DFT results

1. a Si vacancy near the interface of SiO2 on 4H-SiC(1-100), 5.5 Å into the 4H-SiC from interface 1, at a site bonded to 4 C, Fermi level at the VBM of 4H-SiC, against Si: r2SCAN (remark: one site in one model; the defect moves or rebonds away from this site; not checked against measurements) E_f (q = +2) 4.66 eV, E_f (q = +1) 5.55 eV, E_f (q = 0) 7.22 eV
2. CH2(ads) on Ir(111) (1.9 CH3C5H4/nm² preadsorbed), simulation cell of 1.61 nm² in the surface plane: optB88-vdW//rev-vdW-DF2 (remark: the same calculation in rev-vdW-DF2 missed its lab check on clean surfaces; an adsorbed state may be short-lived) formation energy referenced to gas-phase CH4 and H2 0.77 eV
3. CH3CCHC(CH3)O(ads) on Ni2Al3(10-11) with Al termination: optB88-vdW//rev-vdW-DF2 (remark: the same calculation in rev-vdW-DF2 missed its lab check) ΔE_form with CH4, H2O and H2 gases as the energy reference 2.89 eV
4. CH2/RuAl(110) with mixed Al/Ru termination: optB88-vdW//rev-vdW-DF2 (remark: the same calculation in rev-vdW-DF2 missed its lab check) formation energy referenced to gas-phase CH4 and H2 0.69 eV
5. CH2CH adsorbed on Rh(100): r²SCAN+rVV10//rev-vdW-DF2 (remark: the same calculation in rev-vdW-DF2 missed its lab check) formation energy referenced to gas-phase CH4 and H2 1.28 eV
6. CH2CH2OH adsorbed on Ru(0001) precovered with 2.9 tmm per nm², 1.02 nm² cell, tmm: trimethylenemethane: rev-vdW-DF2 (remark: this method missed its lab check on clean surfaces) ΔE_form with CH4, H2O and H2 gases as the energy reference 2.20 eV, weakening of adsorption relative to the clean surface (positive if weaker) 1.01 eV
7. interstitial gallium near the interface between amorphous HfO2 and the underlying amorphous InGaZn4O7, 1.0 Å into the amorphous InGaZn4O7 from interface 2, bonded to 5 O at charge +3, Fermi level at the VBM of amorphous InGaZn4O7, against α-Ga: HISS (remark: one site in one model; includes a wider rearrangement of the stack; the defect moves or rebonds away from this site; not converged with the cell's size; a hybrid's energy for a metal is a doubtful reference; not checked against measurements) E_f (q = +3) -11.45 eV
8. Al(CH3)I adsorbed on Al/Cu-terminated η2-CuAl(001) (axes b < c < a): optB88-vdW//rev-vdW-DF2 (remark: the same calculation in rev-vdW-DF2 missed its lab check) formation energy referenced to solid Al and gas-phase CH4, HI and H2 -1.78 eV